Computed values

ordered InP₀.₅As₀.₂₅Sb₀.₂₅ (space group P3m1), neutral Sb antisite on the In site (next to 1 As and 3 Sb), 32-atom host supercell | r2SCAN meta-GGA | mean outward shift of the defect site's first shell of neighbours 0.099 Å | largest shift of a host atom 0.439 Å
Fe4Pt4Ni5 (space group P-1), Ga substituting for Ni (next to 4 Fe and 8 Ni), 1 in 10 | HSE06 hybrid DFT (remark: doubtful: it includes the strain energy of another functional's geometry) | substitution energy 0.48 eV
Cd2SnSe4 (space group I-42m), Zn substituting for Cd, 1 in 10 | r2SCAN meta-GGA | lattice constant a 6.057 Å | lattice constant c 11.28 Å | mean distance from the doped site to its 4 nearest neighbours 2.475 Å | change in volume per atom -1.546 %
Ti5CN4 (space group I4/mmm), neutral C vacancy, 50-atom cell | HISS | density of states within about 0.4 eV of the Fermi level 0.306 states/eV per atom
HfTiSnS₆ (space group Cm) | rVV10 | lowest optical phonon at the zone centre (negative if imaginary) -68.96 cm⁻¹
CoSeBr (space group C2/m), sheet, number of layers: 1 | HSE06 hybrid DFT | calculated smallest direct gap 2.391 eV
TaW₂S₆ (space group Cm) | HSE12 (remark: doubtful: the average over energy may be far from the value at the Fermi level itself, and can even change the other way) | density of states within about 0.4 eV of the Fermi level 0.174 states/eV per atom
Sr₆PtBi₂ (space group P6̄2m), neutral Sr antisite on the Bi site, 27-atom host supercell | rMS-RPBEl | density of states within about 0.4 eV of the Fermi level 0.685 states/eV per atom